DFT results

MoReS4, sheet
functional: DFT-PBE
near-Fermi-level density of states (DOS, window half-width ≈ 0.2 eV): 0.491 states/eV per atom

ordered Hg$_{0.5}$Cd$_{0.5}$Se$_{0.5}$Te$_{0.5}$ (space group Pmm2), -4.5% biaxial strain parallel to (010)
functional: Stillinger-Weber (force field)
energy relative to the unstrained structure: 32.48 meV per atom
average in-plane normal stress (+ tensile, − compressive): -3.764 GPa

FeCoB$_2$ (space group Pmn2$_1$), +1% biaxial strain parallel to (001)
functional: DFT-PBEsol
a: 3.017 Å
lattice constant b: 5.294 Å
c lattice constant: 3.900 Å
mass density: 7.271 g cm⁻³
average distance from each atom to its closest neighbor: 1.955 Å
distance from boron to the closest atom in its first coordination shell: 1.821 Å

cubic perovskite cesium cadmium fluoride (space group Pm3̄m)
functional: DFT (LDA)
cell volume per atom: 17 Å³/atom

Na$_3$PS$_2$Se$_2$ (space group Fmm2)
functional: DFT-r2SCAN
m$_h$* (harmonic average over directions): 0.788 m_0
VRH shear modulus G: 12.66 GPa
Young's modulus E in the Hill approximation: 32.32 GPa

NaAgPdH$_4$ (space group P4$_2$/mmc)
functional: WC
remark: doubtful: it includes the strain energy of another functional's geometry
energy relative to the ordered I$\bar{4}$m2 structure: 2.710 meV per atom

ordered In$_{1.5}$Al$_{1.5}$N$_2$P (space group P3m1), under an applied pressure of 3 GPa
functional: DFT-r2SCAN
a: 3.491 Å
c lattice constant: 17.73 Å
mass density: 4.822 g cm⁻³
average distance from each atom to its closest neighbor: 2.098 Å
distance from phosphorus to the closest atom in its first coordination shell: 2.248 Å
maximum distance from P to its first-shell neighbors: 2.406 Å

MgZnSiO$_4$ (space group Imma)
functional: PBE+D3(BJ)
m$_h$* (harmonic average over directions): 1.125 m_0